Computed values

| compound | symmetry | case | method | remark | net moment [μB/atom] |
|---|---|---|---|---|---|
| V3Ru2Fe2 | - | (0001) film, about 12 Å thick (on the ordered crystal's own axes), with Ni for the outermost Fe | DFT (PBEsol) | - | 0.1 |
| orthorhombic NbFeGe (010) surface | Pnma | slab thickness = 7.6 Å | r2SCAN+rVV10 | - | 0.7 |
| hexagonal TiCo3 | P6_3/mmc | - | PBEsol+SOC | - | 0.7 |
| LaNiO3 | R-3c | (11-20) surface, 5.4 Å film | r2SCAN meta-GGA | - | 0.2 |
| tetragonal Cr2As | P4/nmm | - | OFR2 | doubtful | 0.2 |
| orthorhombic CrAlSe3 | Cmc2_1 | - | rev-vdW-DF2 | - | 0.6 |
| hexagonal MoCo2 (10-10) surface | P6_3/mmc | slab thickness = 4.0 Å | r2SCAN meta-GGA | - | 1.2 |
| cubic Cr (111) surface | Pm-3n | slab thickness = 4.2 Å | r2SCAN meta-GGA | doubtful | 1.3 |
| monoclinic TiRh2Co | C2/m | - | AM05 | - | 0.0 |
| rhombohedral InCrO2 (11-20) surface | R-3m | slab thickness = 4.5 Å | r2SCAN meta-GGA | - | 0.7 |
| double perovskite Sr2CeIrO6 (010) surface | - | slab thickness = 8.8 Å | HSE06 hybrid DFT | - | 0.1 |
| monoclinic CuNiO2 | C2/m | - | DFT (PBEsol) | doubtful: it relaxed to a cell whose proportions differ from the given one's by over 8% | 0.2 |